Q: What does PBE+D3(BJ) give for HfNBr [Pmmn, #59] (remark: without LO-TO splitting)?
A: The maximum zone-center phonon frequency (no LO-TO splitting) is 679 cm-1.

Q: What does GGA-PBE give for Cu3Co2Ni [P-3m1, #164] (remark: doubtful: it includes the strain energy of another functional's geometry)?
A: The enthalpy of formation is 0.25 eV atom⁻¹.

Task: estimate the LDA+U result for PbMnI4 [R-3m, #166].
Answer: magnetic moment per atom 0.83 Bohr magnetons per atom

Task: estimate the PET-OMAD-S (machine-learned potential) result for ordered In0.25Ga0.25Al0.5N [P-42m, #111] (+1% (001) biaxial strain).
Answer: V/N 11.9 Å³ per atom